Computed values

trigonal Al4Se3S [P3m1] / r²SCAN+D4 / electron effective mass: 0.70 mₑ
orthorhombic Pb3SnTi2O9 [Cmmm] / DFT (r2SCAN) (remark: doubtful) / electron effective mass: 1.31 mₑ
rhombohedral GeBiSbSe4 [R3m] / rev-vdW-DF2 (remark: doubtful: the gap is so narrow that the bands may be inverted) / electron effective mass: 0.17 mₑ
titanium dioxide(B), (001) biaxial strain, ε = +1.5% / DFT-PBEsol / electron effective mass: 2.40 mₑ; vs observed: unstrained TiO2 (anatase, I41/amd): electron mass 1 m_e (approximate)
orthorhombic MgZn3O4 [Amm2] / DFT-PBE / electron effective mass: 0.22 mₑ
monoclinic hafnium titanate (HfTiO4) [P2_1], +0.5% axial strain in the [100] direction / DFT-PBE (remark: doubtful) / electron effective mass: 2.44 mₑ
SnPtS2Se2, two-dimensional crystal, uniaxial ΔL/L0 = +1% along the in-plane direction orthogonal to a shortest lattice vector / DFT (r2SCAN) / electron effective mass: 0.47 mₑ
trigonal In3GaSe3S [P3m1], (0001) biaxial strain, ε = -0.5% / DFT (LDA) (remark: doubtful: the gap is so narrow that the bands may be inverted) / electron effective mass: 0.07 mₑ
trigonal B3PAsSb [P3m1] / DFT (r2SCAN) / electron effective mass: 0.32 mₑ
LiBiBr4, two-dimensional crystal, ε_biax = +1% in plane / DFT-PBE / electron effective mass: 0.45 mₑ
rhombohedral LaYAl2O6 [R32] / vdW-DF-cx / electron effective mass: 1.29 mₑ
monoclinic GeSi2N4 [Pm], -1.5% axial strain in the [100] direction / GFN1-xTB (tight binding) / electron effective mass: 0.89 mₑ
ferroelectric lithium tantalate [R3c], (0001) biaxial strain, ε = -2.4% / DFT-PBE / electron effective mass: 1.04 mₑ
trigonal ScGe2SbTe5 [P3m1] / DFT-PBEsol (remark: doubtful) / electron effective mass: 0.25 mₑ
Mg3SSeTe [P3m1], at 0.5 GPa / WC / electron effective mass: 0.20 mₑ
monoclinic LaScInBiO6 [Pm] / DFT (LDA) (remark: doubtful) / electron effective mass: 1.41 mₑ